DFT results

Calculations on the arsenic–oxygen pair, where arsenic replaces silicon and oxygen is displaced from the center of a vacant nickel site, in orthorhombic NiSi (space group #62) (MnP structure, 96-atom host supercell) with RPBE on rescaled r2SCAN geometries (remark: not checked against measurements; may include binding to the vacancy beside O; only an order of magnitude, with no vibrational entropy) yield a common logarithm of the equilibrium pair formation constant at 100 °C (pairs over the product of unbound solutes, each normalised per host atom, at infinite dilution) of 6.8 and a common logarithm of the equilibrium pair formation constant at 400 °C (pairs over the product of unbound solutes, each normalised per host atom, at infinite dilution) of 3.9.